HSEsol gives cubic SrZrO3 (space group Pm-3m) a calculated band gap of 4.82 eV.